cubic SnGe7 (P-43m) by DFT (r2SCAN) -> dω_max/dP 4.8 cm-1/GPa, Grüneisen constant of the highest-frequency vibration 1.13, minimum Grüneisen coefficient of vibrational modes with wavenumbers of at least 50 cm-1 -1.2, K 65 GPa
tetragonal magnesium boron nitride (Mg3BN3) (P4/mmm), 2p3/2 core orbital of magnesium by hybrid DFT (HSE06) -> binding energy relative to the valence band maximum 49.38 eV
Mg3FeAl9Si5 (P-62m) by DFT (r2SCAN) -> per cent change in a-axis length for a unit-cell volume change of 1 per cent 0.31, percent c-axis strain at 1% volumetric strain 0.38
tetragonal Hf5Te4 (I4/m) by DFT (r2SCAN) -> average on-site force constant of Hf 150 N/m, average on-site force constant of Te 139 N/m
trigonal BiB2O4(OH) (P31) by DFT (r2SCAN) -> ordinary refractive index 1.980, n_c 1.983
tetragonal EuFe4Al8 (I4/mmm) by DFT (r2SCAN) -> europium phonon band centre 115 cm-1, iron phonon band centre 211 cm-1, aluminum phonon band centre 268 cm-1
YZnPO (R-3m), at 300 K by DFT (r2SCAN) -> a-axis phonon thermal conductivity κ_ph 9.8 W/(m·K), lattice thermal conductivity along [010] 9.8 W/(m·K), κ_L along c 6.0 W/(m·K)
ZnS (P63mc) by DFT (r2SCAN) -> ω_max 343 cm-1, first moment of the normalized phonon density of states 213 cm-1, Debye temperature from the first moment of the phonon density of states 409 K, maximum phonon gap 63 cm-1, vibrational zero-point energy 39.7 meV atom⁻¹, constant-volume specific heat (Cv, 298 K) 0.462 J/g·K [measured: ZnS (phase not stated): Debye temperature = 309 K (from elastic constants)]